Ga2Te5 (I4/m, #87) by HSE06 → net spin moment 0.0 μ_B/atom
Hg3Rb2Te4 (Pbcn, #60) by r2SCAN+rVV10 → net spin moment 0.0 μ_B/atom
Cu2CaP2 (I4/mmm, #139) by r2SCAN+rVV10 → net spin moment 0.0 μ_B/atom
Zr3CrSe8 (R-3m, #166) by r2SCAN+rVV10 (remark: the magnetic order is undecided) → net spin moment 0.0 μ_B/atom
cristobalite-like GeSe2 (I-42d, #122) by r2SCAN+rVV10 → net spin moment 0.0 μ_B/atom
NiK2O2 (I4/mmm, #139) by r2SCAN+U → net spin moment 0.0 μ_B/atom
NiSO4 (Cmcm, #63) by r2SCAN+U+rVV10 → net spin moment 0.0 μ_B/atom
Pd4KSe2 (Cmmm, #65) by r2SCAN → net spin moment 0.0 μ_B/atom
Pd6Ag2S (Fm-3m) by r2SCAN → net spin moment 0.0 μ_B/atom
TaGaSr2O6 (P4/mbm, #127) by HSE06 → net spin moment 0.0 μ_B/atom
Ca3Ti2O7 (Cmc21) by PBEsol → net spin moment 0.0 μ_B/atom
Ir2Hf (Cmmm, #65) by r2SCAN → net spin moment 0.0 μ_B/atom